Simulation summary

When a short-circuited W(110)/Hf$_{0.5}$Zr$_{0.5}$O$_2$(001)/W(110) capacitor with a polar Pca2_1 film (abrupt single-domain model, ordered alloy of 8 cation layers, bcc W coherently strained to the film, cubic fluorite as the polarization reference, 1/2 ML of N added at the top interface (1 ML = one per outermost cation)) is calculated with RPBE on r2SCAN+rVV10 geometries (remark: not checked against measurements; such voltages were far off in lab checks, mostly with the wrong sign), the V$_{built}$-in (top-electrode minus bottom-electrode electron barrier, zero electric displacement) is 0.06 V.
When a shorted BaTiO$_3$ FeCAP (P4mm phase, (001) orientation) with SrO-terminated SrRuO$_3$(001) on both sides (17 cation planes thick, ending in TiO2, cubic perovskite SrRuO3 strained to fit the film, abrupt single-domain model, with Zr in place of all the outermost cations at its top interface) is calculated with PBEsol on r2SCAN+rVV10 geometries (remark: not checked against measurements; a band edge is near the Fermi level in r2SCAN+rVV10, so carriers may spill into the film; such voltages were far off in lab checks, mostly with the wrong sign), the V$_{built}$-in (top-electrode minus bottom-electrode electron barrier, zero electric displacement) is 0.01 V.
We ran PBEsol on r2SCAN+rVV10 geometries on a shorted capacitor of wurtzite Al0.67Sc0.33N (0001) between Al(111) electrodes (8 cation planes thick, ordered alloy with zigzag chains of the rarer cation, fcc Al strained to fit the film, abrupt single-domain model, with 1/3 O added for each outermost cation at its top interface) (remark: not checked against measurements; an electrode reconstructed; such voltages were far off in lab checks, mostly with the wrong sign) and found that its V$_{built}$-in (top-electrode minus bottom-electrode electron barrier, zero electric displacement) is 0.37 V.
When a wurtzite Al$_{0.67}$Sc$_{0.33}$N(0001) film sandwiched between two Mo(110) electrodes under short-circuit boundary conditions (8 cation planes thick, ordered alloy with zigzag chains of the rarer cation, bcc Mo strained to fit the film, abrupt single-domain model, with 2/3 N added for each outermost cation at its top interface) is calculated with r2SCAN+rVV10 (remark: not checked against measurements; an electrode reconstructed; such voltages were far off in lab checks, mostly with the wrong sign), the V$_{built}$-in (top-electrode minus bottom-electrode electron barrier, zero electric displacement) is 0.49 V.
When a shorted capacitor of tetragonal (P4mm) BaTiO3 (001) between Co-ended CoAl(001) electrodes (16 cation planes thick, ending in TiO2 below and BaO above, CsCl-type CoAl strained to fit the film, abrupt single-domain model) is calculated with LDA on r2SCAN+rVV10 geometries (remark: not checked against measurements; carriers spilled into the film in r2SCAN+rVV10, so barriers and fields reflect a pinned band edge, not the interface; sensitive to spin; such voltages were far off in lab checks, mostly with the wrong sign), the V$_{built}$-in (top-electrode minus bottom-electrode electron barrier, zero electric displacement) is -0.06 V.
We ran r2SCAN+rVV10 on a shorted capacitor of polar (Pca21) Hf0.5Zr0.5O2 (111) between Ru(0001) electrodes (6 cation planes thick, ordered alloy, hcp Ru strained to fit the film, abrupt single-domain model, polarization counted from cubic fluorite, with Al in place of all the outermost cations and 1/2 O removed for each outermost cation at its top interface) (remark: not checked against measurements; such voltages were far off in lab checks, mostly with the wrong sign) and found that its V$_{built}$-in (top-electrode minus bottom-electrode electron barrier, zero electric displacement) is -0.01 V.
When a shorted capacitor of tetragonal (P4mm) KNbO3 (001) between Al(001) electrodes (16 cation planes thick, ending in NbO2 below and KO above, fcc Al strained to fit the film, abrupt single-domain model) is calculated with RPBE on r2SCAN+rVV10 geometries (remark: not checked against measurements; an electrode reconstructed; sensitive to the k-mesh; carriers spilled into the film in r2SCAN+rVV10, so barriers and fields reflect a pinned band edge, not the interface; such voltages were far off in lab checks, mostly with the wrong sign), the V$_{built}$-in (top-electrode minus bottom-electrode electron barrier, zero electric displacement) is 0.23 V.
When a shorted capacitor of polar (Pca21) Hf0.5Zr0.5O2 (001) between Mo(110) electrodes (8 cation planes thick, ordered alloy, bcc Mo strained to fit the film, abrupt single-domain model, polarization counted from cubic fluorite, with 1/6 O added for each outermost cation at its top interface) is calculated with TASK on r2SCAN+rVV10 geometries (remark: not checked against measurements; such voltages were far off in lab checks, mostly with the wrong sign), the V$_{built}$-in (top-electrode minus bottom-electrode electron barrier, zero electric displacement) is -0.10 V.
We ran r2SCAN+rVV10 on a shorted capacitor of polar (Pca21) Hf0.5Zr0.5O2 (001) between Ti-ended TiN(111) electrodes (8 cation planes thick, ordered alloy, rock-salt TiN strained to fit the film, abrupt single-domain model, polarization counted from cubic fluorite, with 1/6 O removed for each outermost cation at its top interface) (remark: not checked against measurements; a band edge is near the Fermi level in r2SCAN+rVV10, so carriers may spill into the film; such voltages were far off in lab checks, mostly with the wrong sign) and found that its V$_{built}$-in (top-electrode minus bottom-electrode electron barrier, zero electric displacement) is -0.13 V.
When ferroelectric t-PbTiO$_3$(001) (P4mm) between (001)-oriented platinum plates with no voltage across them (17 cation planes thick, ending in PbO, fcc Pt strained to fit the film, single domain, with Ba in place of all the outermost cations at its top interface) is calculated with TASK on r2SCAN+rVV10 geometries (remark: not checked against measurements; carriers spilled into the film in r2SCAN+rVV10, so barriers and fields reflect a pinned band edge, not the interface; an interface reacted; such voltages were far off in lab checks, mostly with the wrong sign), the V$_{built}$-in (top-electrode minus bottom-electrode electron barrier, zero electric displacement) is -0.45 V.